Computed values

formula  space group  method  result
ZnIn2Ga6  P2/m  DFT (r2SCAN)  unscreened free-carrier plasma energy ħω_p 8.21 eV; minimum unscreened ħω_p over polarizations 7.79 eV; position of the lowest plasmon resonance 12.93 eV; Q_LSP (−ε′/ε″) at 633 nm 1.5; solar absorptance of an opaque sample 13 %; luminous transmittance of a 10 nm thick film 10 %
lanthanum niobium nitride LaNb2N4  #63  DFT (r2SCAN)  electric field gradient (EFG) Vzz at lanthanum nuclei -7.68 ×10²¹ V/m²; EFG asymmetry parameter η at the La site 0.36; La quadrupolar coupling magnitude 38.3 MHz; highest NQR transition frequency for La 8.09 MHz; electric field gradient (EFG) Vzz at niobium nuclei -9.40 ×10²¹ V/m²; EFG asymmetry parameter η at the Nb site 0.02
intermetallic Nb4AuAl  #65  DFT (r2SCAN)  400–700 nm absorption cross section per volume of a sphere in water in the small-particle limit 13 μm²/μm³; 700–1350 nm absorption cross section per volume of a sphere in water in the small-particle limit 3.9 μm²/μm³
Ba3GeAs4  #62  r²SCAN+rVV10  5p-projected electron count per Ba site in the occupied bands 6.0; VBM-referenced center of mass of the occupied Ba 5p partial DOS -13.15 eV; 4s-projected electron count per Ge site in the occupied bands 1.4; VBM-referenced center of mass of the occupied Ge 4s partial DOS -8.95 eV; 4p-projected electron count per Ge site in the occupied bands 2.5; 4s-projected electron count per As site in the occupied bands 1.7